CoNiPd2 (P4/mmm, no. 123) by DFT (r2SCAN) → colour CIELAB (L*) 87, colour CIELAB (a*) -1, colour CIELAB (b*) 6, colour CIELAB (C*) 6
ordered ZrGa0.75Al0.25 (Pmm2, no. 25) by DFT (r2SCAN) → colour CIELAB (L*) 70, colour CIELAB (a*) 4, colour CIELAB (b*) -2, colour CIELAB (C*) 4